Calculated properties

[r²SCAN molecular dynamics] initially bare W(110), then modified (added H: 10.6 per nm²), recoil ejection of H from the surface, kick along the outward normal to the H atom, which has 3 H-W bonds to the surface and is outermost, 0.85 nm² cell at 0 K, one trajectory after a recoil of 3.454 eV: backward pull on the H atom 2.15 fs into the trajectory = 1.82 eV/Å, backward pull on the H atom 4.65 fs into the trajectory = 2.08 eV/Å, backward pull on the H atom 7.95 fs into the trajectory = 1.70 eV/Å, backward pull on the H atom 12.65 fs into the trajectory = 0.59 eV/Å, backward pull on the H atom 18.82 fs into the trajectory = 0.26 eV/Å
[r²SCAN molecular dynamics] H-covered Si(111) (one H on each first-layer Si) after incorporating 0.9 HCl units per nm² of surface, recoil ejection of H from the surface, single trajectory, topmost H bonded to 1 surface Si atom and given 3.593 eV of kinetic energy along the outward normal, 1.15 nm² supercell, T = 0 K: backward pull on the H atom 2.18 fs into the trajectory = 2.92 eV/Å, backward pull on the H atom 5.1 fs into the trajectory = 2.31 eV/Å, backward pull on the H atom 9.62 fs into the trajectory = 0.71 eV/Å, backward pull on the H atom 15.06 fs into the trajectory = 0.32 eV/Å